DFT results

## ordered Hf0.5Zr0.5O2 (No. 4), substitutional As on the O site (As_O), ordered alloy, lattice site 2a, coordination shell Zr ×2, Hf ×1, O ×1 at avg. 2.21 Å
HSE06 results
remark: a charge may not be stable; the host's gap may be too narrow; not checked against measurements
(+/0) donor level above the valence band: 3.30 eV
(+/0) donor level below the conduction band: 2.45 eV
(0/−) acceptor level above the valence band: 3.32 eV
(0/−) acceptor level below the conduction band: 2.43 eV